Relaxed structures from a DFT study of Ge on Sb's site at the Ga core of the 30° Shockley partial in GaSb (F-43m)

They can include metastable forms and reference structures, such as a clean host or a free molecule. Learned potentials proposed many of the starting structures, and made any amorphous part.

The defect in the perfect supercell (Ga288GeSb287, charge +1), relaxed in r2SCAN:
576
Lattice="22.5373 -21.2484 0 22.5373 21.2484 0 0 0 17.3492" pbc="T T T"
Sb 22.537 -18.593 0
Ga 25.04 -17.707 0.001
Sb 17.53 -15.051 0.001
Sb 25.044 -15.05 0.001
Ga 20.034 -14.167 0.002
Ga 27.547 -14.162 0
Sb 12.522 -11.509 0.001
Sb 20.035 -11.509 0.001
Sb 27.553 -11.507 0
Ga 15.026 -10.625 0.002
Ga 22.54 -10.626 0.002
Sb 15.027 -7.966 0.001
Sb 22.543 -7.968 0.002
Ga 10.016 -7.083 0.001
Ga 17.531 -7.082 0.002
Ga 25.05 -7.088 0.001
Sb 10.017 -4.424 0
Sb 17.532 -4.424 0.001
Sb 25.049 -4.43 0.001
Ga 5.005 -3.542 0.001
Ga 12.52 -3.54 0.001
Ga 20.037 -3.542 0.002
Sb 5.008 -0.884 0
Sb 12.521 -0.881 0
Sb 20.036 -0.884 0.001
Sb 27.552 -0.892 0
Sb 35.06 -0.895 -0.001
Sb 42.569 -0.887 -0.001
Ga 7.511 0.003 0.001
Ga 15.024 0.005 0.001
Ga 22.541 -0.002 0.002
Ga 30.057 -0.011 0
Ga 37.56 -0.007 -0.001
Sb 30.053 2.65 0.001
Sb 7.513 2.661 0
Sb 15.024 2.663 -0.001
Sb 22.539 2.656 0.001
Sb 37.563 2.653 0
Ga 17.528 3.546 0.001
Ga 25.044 3.538 0.002
Ga 32.556 3.535 0.001
Ga 40.066 3.539 0.001
Ga 10.015 3.55 0
Sb 17.526 6.204 -0.001
Sb 25.042 6.196 0
Sb 32.556 6.195 0.001
Ga 20.03 7.085 0.001
Ga 27.546 7.078 0.002
Ga 35.059 7.08 0.002
Sb 27.546 9.737 0
Ga 15.007 10.637 0.003
Ga 22.533 10.623 0
Ga 30.049 10.621 0.001
Sb 22.533 13.281 -0.001
Sb 30.049 13.28 0
Ga 25.037 14.164 0.001
Sb 25.04 16.822 -0.001
Ga 20.025 17.703 -0.001
Ga 22.534 21.246 0
Sb 33.795 -7.958 2.13
Ga 21.285 -17.708 2.17
Sb 21.287 -15.05 2.17
Sb 28.8 -15.047 2.168
Ga 16.278 -14.167 2.17
Ga 23.791 -14.166 2.17
Sb 16.279 -11.509 2.17
Sb 23.793 -11.509 2.17
Sb 31.309 -11.5 2.161
Ga 11.268 -10.626 2.17
Ga 18.783 -10.624 2.171
Ga 26.298 -10.626 2.168
Sb 11.269 -7.967 2.169
Sb 18.784 -7.966 2.17
Sb 26.31 -7.968 2.166
Ga 13.773 -7.082 2.171
Ga 21.29 -7.085 2.171
Ga 28.822 -7.094 2.152
Ga 36.303 -7.101 2.157
Sb 6.26 -4.426 2.168
Sb 13.774 -4.423 2.169
Sb 21.29 -4.427 2.17
Sb 28.808 -4.434 2.166
Sb 36.306 -4.436 2.16
Ga 31.318 -3.566 2.151
Ga 8.763 -3.541 2.17
Ga 16.278 -3.539 2.17
Ga 23.796 -3.546 2.17
Ga 38.806 -3.549 2.166
Sb 1.251 -0.886 2.168
Sb 8.764 -0.882 2.169
Sb 16.278 -0.881 2.169
Sb 23.794 -0.887 2.17
Sb 31.309 -0.902 2.165
Sb 38.814 -0.889 2.167
Ga 3.754 0 2.169
Ga 11.267 0.004 2.169
Ga 18.783 0.001 2.17
Ga 26.299 -0.007 2.17
Ga 33.809 -0.009 2.166
Ga 41.316 -0.004 2.169
Sb 3.756 2.658 2.169
Sb 11.268 2.663 2.168
Sb 18.781 2.659 2.168
Sb 26.297 2.652 2.169
Sb 33.809 2.651 2.169
Sb 41.319 2.655 2.169
Ga 6.26 3.545 2.169
Ga 21.286 3.541 2.17
Ga 28.801 3.535 2.17
Ga 36.311 3.537 2.169
Ga 13.77 3.553 2.167
Sb 13.768 6.212 2.162
Sb 21.285 6.199 2.168
Sb 28.799 6.194 2.169
Sb 36.312 6.196 2.169
Ga 8.765 7.093 2.167
Ga 16.273 7.089 2.169
Ga 23.789 7.081 2.17
Ga 31.302 7.079 2.17
Sb 16.272 9.745 2.163
Sb 23.788 9.739 2.168
Sb 31.303 9.738 2.169
Ga 11.28 10.635 2.158
Ga 18.774 10.625 2.168
Ga 26.292 10.621 2.17
Sb 18.769 13.282 2.161
Sb 26.292 13.28 2.168
Ga 21.274 14.163 2.166
Ga 28.795 14.164 2.17
Sb 21.282 16.821 2.167
Ga 23.785 17.705 2.169
Sb 22.538 -18.592 4.338
Ga 25.041 -17.707 4.338
Sb 17.531 -15.051 4.338
Sb 25.043 -15.05 4.338
Ga 20.034 -14.166 4.339
Ga 27.547 -14.165 4.338
Sb 12.522 -11.509 4.338
Sb 20.036 -11.508 4.339
Sb 27.551 -11.508 4.337
Ga 15.026 -10.625 4.339
Ga 22.541 -10.625 4.339
Ga 30.057 -10.626 4.333
Sb 15.027 -7.966 4.338
Sb 22.546 -7.968 4.338
Sb 30.058 -7.968 4.335
Ga 10.015 -7.083 4.339
Ga 17.532 -7.082 4.34
Ga 25.053 -7.088 4.336
Ga 32.566 -7.095 4.32
Sb 10.017 -4.425 4.337
Sb 17.532 -4.423 4.338
Sb 25.049 -4.43 4.338
Sb 32.558 -4.434 4.334
Sb 40.063 -4.428 4.335
Ga 27.555 -3.551 4.336
Ga 35.062 -3.552 4.332
Ga 5.005 -3.542 4.338
Ga 12.52 -3.539 4.339
Ga 20.037 -3.542 4.34
Sb 5.007 -0.884 4.337
Sb 12.521 -0.881 4.337
Sb 20.036 -0.884 4.338
Sb 27.552 -0.891 4.337
Sb 35.06 -0.891 4.336
Sb 42.57 -0.886 4.337
Ga -0.002 -0.001 4.338
Ga 7.511 0.002 4.338
Ga 15.024 0.005 4.338
Ga 22.541 -0.003 4.34
Ga 30.058 -0.013 4.335
Ga 37.562 -0.005 4.337
Sb 30.054 2.648 4.337
Sb 7.512 2.659 4.337
Sb 15.023 2.664 4.335
Sb 22.539 2.655 4.338
Sb 37.564 2.654 4.338
Ga 10.015 3.546 4.338
Ga 17.528 3.544 4.338
Ga 25.044 3.537 4.339
Ga 32.556 3.535 4.338
Ga 40.067 3.539 4.338
Sb 10.017 6.204 4.336
Sb 17.527 6.202 4.336
Sb 25.042 6.196 4.338
Sb 32.556 6.195 4.338
Ga 12.52 7.089 4.337
Ga 20.031 7.084 4.338
Ga 27.546 7.078 4.339
Ga 35.059 7.08 4.339
Sb 12.519 9.745 4.334
Sb 20.031 9.741 4.335
Sb 27.546 9.737 4.338
Ga 15.023 10.625 4.337
Ga 22.534 10.623 4.338
Ga 30.049 10.621 4.339
Sb 15.021 13.282 4.333
Sb 22.532 13.28 4.334
Sb 30.049 13.28 4.338
Ga 17.523 14.162 4.336
Ga 25.036 14.164 4.337
Sb 25.039 16.821 4.337
Ga 20.029 17.704 4.337
Ga 21.285 -17.708 6.507
Sb 21.287 -15.05 6.507
Sb 28.799 -15.048 6.507
Ga 16.278 -14.167 6.508
Ga 23.791 -14.166 6.508
Sb 16.279 -11.508 6.507
Sb 23.794 -11.509 6.507
Sb 31.304 -11.505 6.507
Ga 11.268 -10.626 6.507
Ga 18.783 -10.624 6.508
Ga 26.299 -10.626 6.508
Sb 11.269 -7.967 6.506
Sb 18.787 -7.966 6.507
Sb 26.302 -7.969 6.508
Sb 33.805 -7.966 6.506
Ga 13.773 -7.082 6.508
Ga 21.293 -7.084 6.508
Ga 28.808 -7.091 6.508
Ga 36.31 -7.089 6.507
Sb 6.259 -4.426 6.506
Sb 13.774 -4.423 6.506
Sb 21.291 -4.426 6.507
Sb 28.805 -4.431 6.507
Sb 36.31 -4.43 6.506
Ga 31.311 -3.553 6.507
Ga 8.762 -3.541 6.507
Ga 16.278 -3.538 6.508
Ga 23.796 -3.546 6.508
Ga 38.812 -3.547 6.506
Sb 1.251 -0.885 6.506
Sb 8.764 -0.883 6.506
Sb 16.277 -0.879 6.506
Sb 23.795 -0.888 6.507
Sb 31.307 -0.893 6.507
Sb 38.815 -0.888 6.506
Ga 3.754 0 6.507
Ga 11.267 0.003 6.507
Ga 18.782 0.001 6.508
Ga 26.3 -0.007 6.508
Ga 33.81 -0.009 6.507
Ga 41.317 -0.003 6.506
Sb 3.756 2.657 6.506
Sb 11.268 2.662 6.506
Sb 18.781 2.659 6.506
Sb 26.297 2.652 6.507
Sb 33.809 2.652 6.506
Sb 41.319 2.656 6.506
Ga 6.26 3.543 6.507
Ga 13.772 3.546 6.507
Ga 21.286 3.541 6.508
Ga 28.802 3.532 6.508
Ga 36.311 3.537 6.507
Sb 13.771 6.204 6.506
Sb 21.284 6.199 6.506
Sb 28.8 6.192 6.506
Sb 36.312 6.197 6.507
Ga 8.766 7.086 6.507
Ga 16.275 7.085 6.507
Ga 23.789 7.081 6.507
Ga 31.302 7.078 6.507
Sb 16.275 9.742 6.506
Sb 23.788 9.739 6.506
Sb 31.302 9.738 6.506
Ga 11.272 10.625 6.507
Ga 18.778 10.624 6.506
Ga 26.291 10.622 6.507
Sb 18.778 13.281 6.505
Sb 26.29 13.28 6.506
Ga 21.281 14.164 6.506
Ga 28.794 14.164 6.507
Sb 21.283 16.821 6.505
Ga 23.786 17.706 6.506
Sb 22.538 -18.592 8.675
Ga 25.041 -17.707 8.676
Sb 17.531 -15.05 8.675
Sb 25.044 -15.05 8.676
Ga 20.035 -14.166 8.677
Ga 27.547 -14.164 8.677
Sb 12.522 -11.509 8.675
Sb 20.036 -11.508 8.676
Sb 27.551 -11.507 8.678
Ga 15.026 -10.625 8.676
Ga 22.541 -10.625 8.677
Ga 30.057 -10.626 8.683
Sb 15.027 -7.966 8.675
Sb 22.546 -7.968 8.677
Sb 30.058 -7.968 8.68
Ga 10.015 -7.083 8.676
Ga 17.532 -7.082 8.676
Ga 25.053 -7.088 8.682
Ga 32.566 -7.094 8.695
Sb 10.017 -4.424 8.675
Sb 17.532 -4.423 8.675
Sb 25.049 -4.43 8.677
Sb 32.558 -4.434 8.679
Sb 40.064 -4.428 8.676
Ga 27.555 -3.55 8.68
Ga 35.062 -3.552 8.681
Ga 5.005 -3.542 8.675
Ga 12.52 -3.539 8.676
Ga 20.037 -3.542 8.677
Sb 5.008 -0.884 8.675
Sb 12.521 -0.88 8.675
Sb 20.036 -0.884 8.675
Sb 27.552 -0.891 8.677
Sb 35.06 -0.891 8.676
Sb 42.57 -0.886 8.675
Ga -0.002 -0.001 8.675
Ga 7.51 0.002 8.676
Ga 15.024 0.005 8.677
Ga 22.541 -0.003 8.677
Ga 30.058 -0.013 8.681
Ga 37.562 -0.005 8.676
Sb 30.054 2.648 8.677
Sb 7.513 2.659 8.675
Sb 15.023 2.664 8.677
Sb 22.539 2.656 8.675
Sb 37.564 2.654 8.675
Ga 10.015 3.547 8.676
Ga 17.528 3.544 8.676
Ga 25.044 3.537 8.676
Ga 32.556 3.535 8.676
Ga 40.067 3.54 8.676
Sb 10.017 6.204 8.677
Sb 17.527 6.202 8.676
Sb 25.042 6.196 8.675
Sb 32.556 6.195 8.675
Ga 12.52 7.089 8.677
Ga 20.031 7.084 8.676
Ga 27.546 7.078 8.676
Ga 35.059 7.08 8.676
Sb 12.519 9.746 8.679
Sb 20.031 9.741 8.675
Sb 27.546 9.737 8.675
Ga 15.023 10.625 8.676
Ga 22.534 10.623 8.675
Ga 30.049 10.621 8.676
Sb 15.021 13.282 8.678
Sb 22.532 13.281 8.676
Sb 30.049 13.28 8.675
Ga 17.523 14.162 8.676
Ga 25.036 14.164 8.676
Sb 25.04 16.822 8.675
Ga 20.029 17.704 8.675
Ga 21.285 -17.708 10.845
Sb 21.287 -15.05 10.844
Sb 28.8 -15.046 10.846
Ga 16.278 -14.167 10.845
Ga 23.791 -14.165 10.846
Sb 16.279 -11.508 10.844
Sb 23.794 -11.508 10.845
Ga 11.269 -10.626 10.845
Ga 18.783 -10.624 10.845
Ga 26.299 -10.625 10.849
Sb 11.269 -7.967 10.844
Sb 18.785 -7.966 10.844
Sb 26.31 -7.968 10.849
Ga 13.773 -7.082 10.845
Ga 21.29 -7.084 10.846
Sb 6.26 -4.426 10.843
Sb 13.774 -4.423 10.844
Sb 21.29 -4.426 10.844
Sb 28.808 -4.434 10.847
Ga 8.763 -3.54 10.844
Ga 16.278 -3.539 10.845
Ga 23.796 -3.546 10.847
Ga 38.806 -3.549 10.846
Sb 1.251 -0.885 10.844
Sb 8.764 -0.882 10.844
Sb 16.278 -0.881 10.844
Sb 23.794 -0.887 10.844
Sb 31.309 -0.901 10.848
Sb 38.814 -0.889 10.844
Ga 3.754 0 10.844
Ga 11.267 0.004 10.845
Ga 18.783 0.001 10.845
Ga 26.299 -0.007 10.847
Ga 33.809 -0.009 10.847
Ga 41.316 -0.003 10.844
Sb 3.757 2.658 10.844
Sb 11.268 2.663 10.845
Sb 18.782 2.659 10.844
Sb 26.297 2.652 10.844
Sb 33.809 2.651 10.844
Sb 41.319 2.655 10.844
Ga 6.26 3.545 10.845
Ga 21.286 3.541 10.845
Ga 28.801 3.535 10.845
Ga 36.311 3.537 10.845
Ga 13.77 3.553 10.847
Sb 21.285 6.199 10.844
Sb 28.799 6.194 10.844
Sb 36.312 6.196 10.844
Ga 8.766 7.093 10.847
Ga 16.273 7.089 10.845
Ga 23.789 7.081 10.844
Ga 31.302 7.079 10.845
Sb 16.272 9.745 10.848
Sb 23.788 9.739 10.843
Sb 31.303 9.738 10.844
Ga 18.774 10.626 10.844
Ga 26.292 10.621 10.844
Sb 18.77 13.283 10.85
Sb 26.292 13.28 10.843
Ga 21.274 14.163 10.846
Ga 28.795 14.164 10.844
Sb 21.282 16.821 10.844
Ga 23.785 17.705 10.844
Sb 31.309 -11.499 10.853
Sb 33.795 -7.958 10.884
Ga 28.822 -7.094 10.865
Ga 36.303 -7.1 10.856
Sb 36.306 -4.435 10.852
Ga 31.318 -3.566 10.864
Sb 13.768 6.212 10.851
Ga 11.28 10.635 10.856
Sb 22.537 -18.592 13.013
Ga 25.041 -17.706 13.014
Sb 17.53 -15.051 13.013
Sb 25.044 -15.049 13.013
Ga 20.034 -14.166 13.014
Ga 27.547 -14.162 13.015
Sb 12.522 -11.509 13.012
Sb 20.035 -11.508 13.013
Sb 27.553 -11.506 13.014
Ga 15.026 -10.625 13.014
Ga 22.54 -10.625 13.014
Ga 30.056 -10.615 13.029
Sb 15.027 -7.966 13.013
Sb 22.543 -7.968 13.013
Sb 30.098 -7.96 13.023
Ga 10.016 -7.083 13.013
Ga 17.531 -7.082 13.014
Ga 25.05 -7.088 13.016
Sb 32.564 -4.475 13.023
Sb 10.017 -4.424 13.012
Sb 17.532 -4.424 13.013
Sb 25.05 -4.429 13.014
Sb 40.061 -4.43 13.014
Ga 27.557 -3.552 13.019
Ga 35.051 -3.556 13.028
Ga 5.006 -3.542 13.013
Ga 12.52 -3.539 13.013
Ga 20.037 -3.542 13.014
Sb 5.008 -0.883 13.012
Sb 12.521 -0.88 13.012
Sb 20.036 -0.884 13.013
Sb 27.552 -0.892 13.014
Sb 35.06 -0.894 13.013
Sb 42.569 -0.887 13.012
Ga 7.511 0.003 13.013
Ga 15.025 0.005 13.013
Ga 22.541 -0.002 13.014
Ga 30.057 -0.01 13.015
Ga 37.56 -0.007 13.014
Sb 7.513 2.662 13.013
Sb 15.024 2.664 13.013
Sb 22.539 2.656 13.013
Sb 30.053 2.65 13.013
Sb 37.564 2.653 13.013
Ga 17.528 3.546 13.014
Ga 25.044 3.538 13.014
Ga 32.556 3.536 13.013
Ga 40.066 3.539 13.013
Ga 10.015 3.551 13.014
Sb 10.018 6.209 13.015
Sb 17.526 6.204 13.013
Sb 25.042 6.196 13.012
Sb 32.556 6.195 13.012
Ga 12.515 7.113 13.02
Ga 20.03 7.085 13.013
Ga 27.546 7.079 13.013
Ga 35.059 7.08 13.013
Sb 20.029 9.742 13.012
Sb 27.546 9.737 13.012
Sb 12.502 9.77 13.045
Ga 15.007 10.637 13.01
Ga 22.533 10.623 13.013
Ga 30.049 10.621 13.013
Sb 14.994 13.292 13.044
Sb 22.533 13.281 13.012
Sb 30.049 13.28 13.012
Ga 17.5 14.159 13.018
Ga 25.037 14.164 13.012
Sb 25.04 16.822 13.012
Ga 20.025 17.703 13.013
Ga 22.534 21.247 13.013
Ga 32.649 -7.155 13.172
Ga 21.283 -17.71 15.182
Sb 21.286 -15.052 15.181
Sb 28.807 -15.039 15.182
Ga 16.278 -14.167 15.182
Ga 23.789 -14.167 15.182
Sb 16.279 -11.508 15.181
Sb 23.792 -11.509 15.182
Sb 31.34 -11.481 15.181
Ga 11.269 -10.626 15.182
Ga 18.783 -10.624 15.183
Ga 26.297 -10.626 15.183
Ga 33.803 -10.431 15.182
Sb 11.27 -7.967 15.181
Sb 18.785 -7.966 15.182
Sb 26.304 -7.969 15.182
Ge 33.81 -7.966 15.182
Ga 36.127 -7.15 15.181
Ga 13.773 -7.083 15.182
Ga 21.29 -7.085 15.183
Ga 28.816 -7.102 15.183
Sb 36.3 -4.471 15.18
Sb 6.26 -4.426 15.18
Sb 13.774 -4.423 15.181
Sb 21.29 -4.426 15.182
Sb 28.814 -4.438 15.182
Ga 31.324 -3.558 15.182
Ga 38.79 -3.56 15.18
Ga 8.763 -3.541 15.182
Ga 16.278 -3.539 15.182
Ga 23.796 -3.546 15.183
Sb 1.252 -0.884 15.18
Sb 8.764 -0.882 15.181
Sb 16.278 -0.881 15.181
Sb 23.794 -0.887 15.182
Sb 31.308 -0.896 15.181
Sb 38.81 -0.897 15.18
Ga 3.755 0.002 15.181
Ga 11.267 0.004 15.182
Ga 18.783 0.001 15.182
Ga 26.299 -0.007 15.183
Ga 33.808 -0.008 15.182
Ga 41.311 -0.007 15.181
Sb 3.759 2.66 15.181
Sb 11.268 2.663 15.181
Sb 18.782 2.66 15.181
Sb 26.297 2.652 15.181
Sb 33.809 2.652 15.181
Sb 41.317 2.652 15.181
Ga 21.286 3.542 15.182
Ga 28.801 3.534 15.182
Ga 36.311 3.537 15.182
Ga 6.262 3.55 15.182
Ga 13.771 3.551 15.182
Sb 13.769 6.21 15.181
Sb 21.284 6.199 15.18
Sb 28.799 6.194 15.181
Sb 36.312 6.197 15.181
Ga 8.771 7.111 15.182
Ga 16.272 7.094 15.181
Ga 23.788 7.081 15.182
Ga 31.302 7.079 15.182
Sb 23.788 9.739 15.18
Sb 31.303 9.738 15.181
Sb 16.265 9.75 15.18
Ga 18.769 10.625 15.181
Ga 26.291 10.622 15.182
Sb 18.773 13.283 15.18
Sb 26.292 13.28 15.18
Ga 21.276 14.163 15.181
Ga 28.795 14.164 15.181
Sb 21.282 16.821 15.18
Ga 23.785 17.706 15.181
Ga 32.648 -7.155 17.194
Ga 30.055 -10.615 17.336
Sb 30.097 -7.96 17.34
Sb 32.564 -4.475 17.339
Sb 40.061 -4.43 17.346
Ga 27.557 -3.552 17.346
Ga 35.051 -3.556 17.335
Sb 10.018 6.208 17.347
Ga 12.515 7.112 17.344
Sb 20.029 9.742 17.347
Sb 12.502 9.769 17.317
Sb 14.995 13.291 17.316
Ga 17.5 14.159 17.343
